1. Ru (P63/mmc), Sb on Ru's site at the I2 stacking fault on (0001): PBEsol on r2SCAN geometries (remark: not checked against measurements; the reference site may not be converged) ΔE_seg (site adjacent to the fault plane, nearest position, negative = segregation favored) -0.807 eV
2. RuAl (ruthenium aluminide) (#221), Sc on Al's site at the top of the slip by [001] on (110): r²SCAN (remark: not checked against measurements; this method probably overstates the magnetism; the straight path's top, though a path that relaxes sideways is lower) ΔE_seg (site adjacent to the fault plane, nearest position, negative = segregation favored) 0.091 eV, segregation energy at the lowest-energy site near the fault (negative = bound) -0.113 eV
3. SiC (P63mc), interstitial He at the double Shockley stacking fault (6,2) on (0001), 4H polytype, Zhdanov numbers counted towards the Si face, charge 0: r2SCAN (VASP) (remark: not checked against measurements) E_seg at the lowest-energy site in or beside the fault (negative means bound) 0.569 eV
4. substitutional Hf at the Ni site 0.7 Å below the Si-terminated NiSi2(111) surface: rev-vdW-DF2 (remark: this method missed its lab check on pure metals; reference state: a whole plane shifted sideways, so it may depend on the slab's size; reference state: metastable, as a structure with a displaced host atom lies lower) ΔE_seg (this site minus the equivalent site at 3.8 Å depth) -1.37 eV
5. GaAs (F-43m), interstitial Na at the coherent twin boundary on (111), a rotation twin, charge +1: HSE06 on r2SCAN geometries (VASP) (remark: not checked against measurements; uncertain by about 0.005 eV from the potential step across the fault) minimum segregation energy over sites in the planar fault, for the side of the polar fault on which the defect has the lower energy, negative if bound to the fault -0.438 eV
6. substitutional Pt at the Si site 0.6 Å below the Co/Si-terminated CoSi(100) surface: BEEF-vdW on rescaled rev-vdW-DF2 geometries (remark: the same calculation in rev-vdW-DF2 missed its lab check on pure metals) ΔE_seg (this site minus the equivalent site at 4.4 Å depth) -0.74 eV
7. Ir (Fm-3m), Pb on Ir's site at the top of the slip by 1/6[11-2] on (111): RPBE on r2SCAN geometries (remark: not checked against measurements) ΔE_seg (site adjacent to the fault plane, nearest position, negative = segregation favored) -0.441 eV
8. Cu (copper) (#225), S on Cu's site at the extrinsic stacking fault on (111): r²SCAN (remark: not checked against measurements) ΔE_seg (site adjacent to the fault plane, nearest position, negative = segregation favored) -0.156 eV
9. BAs (boron arsenide) (#216), Te on As's site at the coherent twin boundary on (111), twinned by rotation, not reflection, net charge +1: r2SCAN (VASP) (remark: not checked against measurements; uncertain by about 0.005 eV from the potential step across the fault) dopant segregation energy at the site closest to the fault plane, taken from the side of the polar fault with the lower dopant energy, negative values meaning segregation is favored -0.034 eV
10. substitutional Ga at the Ir site 0.6 Å below the Si-terminated IrSi(011) surface, cell edges b₀ < a₀ < c₀, Ga sits off the site in the optimized structure: r2SCAN+rVV10 on rescaled rev-vdW-DF2 geometries (remark: the same calculation in rev-vdW-DF2 missed its lab check on pure metals; reference state: a whole plane shifted sideways, so it may depend on the slab's size) ΔE_seg (this site minus the equivalent site at 3.5 Å depth) -0.40 eV
11. GaN (gallium nitride) (#186), Sn on N's site at the extrinsic stacking fault on (0001), in the q = -1 charge state: HSE06 on r2SCAN geometries (remark: not checked against measurements) dopant segregation energy at the site closest to the fault plane, taken from the side of the polar fault with the lower dopant energy, negative values meaning segregation is favored -0.070 eV
12. BP (boron phosphide) (#216), As on P's site at the coherent twin boundary on (111), twinned by rotation, not reflection, net charge 0: PBEsol on rescaled r2SCAN geometries (VASP) (remark: not checked against measurements) ΔE_seg (site adjacent to the fault plane, nearest position, negative = segregation favored) -0.046 eV
13. substitutional Sb at the Nb site 0.7 Å below the Si-terminated NbSi2(10-12) surface, relaxed Sb position: off-site: BEEF-vdW on rescaled rev-vdW-DF2 geometries (remark: the same calculation in rev-vdW-DF2 missed its lab check on pure metals; reference state: metastable, as a structure with a displaced host atom lies lower) ΔE_seg (this site minus the equivalent site at 4.1 Å depth) -3.76 eV
14. Pt (Fm-3m), Pd on Pt's site at the intrinsic stacking fault on (111): r²SCAN (remark: not checked against measurements) ΔE_seg (site adjacent to the fault plane, nearest position, negative = segregation favored) -0.008 eV, segregation energy at the lowest-energy site near the fault (negative = bound) -0.017 eV
15. InP (indium phosphide) (#216), Cd on In's site at the coherent twin boundary on (111), twinned by rotation, not reflection, net charge -1: HSE06 on r2SCAN geometries (VASP) (remark: not checked against measurements; uncertain by about 0.005 eV from the potential step across the fault) dopant segregation energy at the site closest to the fault plane, taken from the side of the polar fault with the lower dopant energy, negative values meaning segregation is favored 0.002 eV, minimum segregation energy over sites near the planar fault, for the side of the polar fault on which the defect has the lower energy, negative if bound to the fault -0.001 eV
16. Si (silicon) (#227), interstitial Na at the extrinsic stacking fault on (111), in the q = +1 charge state: HSE06 on r2SCAN geometries (VASP) (remark: not checked against measurements) E_seg at the lowest-energy site in or beside the fault (negative means bound) -0.709 eV
17. Ge (germanium) (#227), S on Ge's site at the extrinsic stacking fault on (111), in the q = 0 charge state: HSE06 on r2SCAN geometries (VASP) (remark: not checked against measurements; the reference site may not be converged; a lower structure may be missing) ΔE_seg (site adjacent to the fault plane, nearest position, negative = segregation favored) -0.174 eV, segregation energy at the lowest-energy site near the fault (negative = bound) -0.363 eV
18. Mo (molybdenum) (#229), Cu on Mo's site at the top of the slip by 1/2[11-1] on (112): RPBE on r2SCAN geometries (remark: not checked against measurements) ΔE_seg (site adjacent to the fault plane, nearest position, negative = segregation favored) -0.724 eV
19. Re (rhenium) (#194), P on Re's site at the I2 stacking fault on (0001): PBEsol on r2SCAN geometries (remark: not checked against measurements; the reference site may not be converged) ΔE_seg (site adjacent to the fault plane, nearest position, negative = segregation favored) 0.395 eV, segregation energy at the lowest-energy site near the fault (negative = bound) 0.021 eV
20. AlAs (aluminum arsenide) (#216), Sb on Al's site at the antiphase boundary on (110), with an in-plane translation away from the ideal structure, q = 0: HSE06 on r2SCAN geometries (remark: not checked against measurements; the reference site may not be converged) ΔE_seg (site adjacent to the fault plane, nearest position, negative = segregation favored) -1.034 eV
21. Ta (tantalum) (#229), Pb on Ta's site at the top of the slip by 1/2[1-11] on (110): r²SCAN (remark: not checked against measurements) ΔE_seg (site adjacent to the fault plane, nearest position, negative = segregation favored) -0.030 eV, change in fault energy per 1% of sites, estimated for a dilute random solid solution 12.1 mJ/m²
22. AlP (F-43m), Si on P's site at the intrinsic stacking fault on (111), charge -1: HSE06 on r2SCAN geometries (VASP) (remark: not checked against measurements; uncertain by about 0.005 eV from the potential step across the fault) dopant segregation energy at the site closest to the fault plane, taken from the side of the polar fault with the lower dopant energy, negative values meaning segregation is favored 0.014 eV, minimum segregation energy over sites near the planar fault, for the side of the polar fault on which the defect has the lower energy, negative if bound to the fault -0.010 eV
23. ZnO (zinc oxide) (#186), Li on Zn's site at the inversion domain boundary of the type IDB* on (10-10), in the q = -1 charge state: r²SCAN (remark: not checked against measurements) ΔE_seg (site adjacent to the fault plane, nearest position, negative = segregation favored) -0.064 eV
24. AlN (aluminum nitride) (#186), O on N's site at the inversion domain boundary of the type IDB* on (10-10), in the q = +1 charge state: r²SCAN (remark: not checked against measurements) ΔE_seg (site adjacent to the fault plane, nearest position, negative = segregation favored) -0.133 eV